Relaxed structures from a DFT study of the reaction TiCl4* → TiCl3* + Cl* on Al-terminated γ-TiAl(110) precovered with 8.8 Cl per nm²

They can include metastable forms and reference structures, such as a clean host or a free molecule. Learned potentials proposed many of the starting structures, and made any amorphous part.

A slab (Al48Cl12Ti36), relaxed in rev-vdW-DF2 with the first 48 atoms held:
96
Lattice="12.1905 0 0 -4.0635 11.2331 0 0 0 25" pbc="T T F"
Al 0 1.404 6
Al 4.064 1.404 6
Al 8.127 1.404 6
Al 0 4.212 6
Al 4.064 4.212 6
Al 8.127 4.212 6
Al 0 7.021 6
Al 4.064 7.021 6
Al 8.127 7.021 6
Al 0 9.829 6
Al 4.064 9.829 6
Al 8.127 9.829 6
Ti 2.032 0 7.404
Ti 6.095 0 7.404
Ti 10.159 0 7.404
Ti 2.032 2.808 7.404
Ti 6.095 2.808 7.404
Ti 10.159 2.808 7.404
Ti -2.032 5.617 7.404
Ti 2.032 5.617 7.404
Ti 6.095 5.617 7.404
Ti -2.032 8.425 7.404
Ti 2.032 8.425 7.404
Ti 6.095 8.425 7.404
Al 0 1.404 8.808
Al 4.064 1.404 8.808
Al 8.127 1.404 8.808
Al 0 4.212 8.808
Al 4.064 4.212 8.808
Al 8.127 4.212 8.808
Al 0 7.021 8.808
Al 4.064 7.021 8.808
Al 8.127 7.021 8.808
Al 0 9.829 8.808
Al 4.064 9.829 8.808
Al 8.127 9.829 8.808
Ti 2.032 0 10.212
Ti 6.095 0 10.212
Ti 10.159 0 10.212
Ti 2.032 2.808 10.212
Ti 6.095 2.808 10.212
Ti 10.159 2.808 10.212
Ti -2.032 5.617 10.212
Ti 2.032 5.617 10.212
Ti 6.095 5.617 10.212
Ti -2.032 8.425 10.212
Ti 2.032 8.425 10.212
Ti 6.095 8.425 10.212
Al 4.086 1.381 11.631
Al 8.118 1.418 11.601
Al 4.068 4.183 11.62
Al 8.117 4.238 11.568
Al 4.059 7.013 11.585
Al 4.047 9.826 11.591
Al -0.02 1.4 11.688
Al 0.003 4.186 11.666
Al 0.003 7.003 11.707
Al 8.142 7.096 11.655
Al 0.025 9.799 11.688
Al 8.141 9.873 11.699
Ti 6.124 5.659 12.848
Ti 2.09 0.018 13.014
Ti 10.024 0.029 12.976
Ti 2.057 2.708 13.014
Ti 6.105 2.807 12.962
Ti 10.025 2.868 13.009
Ti 2.088 5.531 13.033
Ti 6.051 8.545 13.022
Ti 2.108 11.209 13.04
Ti 10.061 5.623 13.06
Ti 2.12 8.371 13.065
Ti -2.006 8.452 13.08
Al 7.925 4.249 14.282
Al -0.207 4.248 14.409
Al 4.178 7.037 14.377
Al 4.396 1.403 14.52
Al 7.614 7.062 14.521
Al 3.976 9.827 14.499
Al 4.877 4.242 14.76
Al 7.475 1.459 14.874
Cl 9.997 1.446 14.965
Cl 2.537 4.145 15.008
Al 0.913 7.034 14.955
Cl -1.581 9.905 15.016
Al 1.01 9.856 15.035
Cl -2.317 6.975 15.16
Al 6.725 9.679 15.282
Al 1.336 1.374 15.438
Cl 0.089 3.059 16.471
Cl 4.732 5.874 16.463
Cl 8.15 10.949 16.637
Cl 3.234 1.439 16.728
Cl 4.966 9.735 16.764
Cl 7.324 1.909 16.985
Cl 0.486 6.459 16.978
Cl 1.219 9.906 17.169
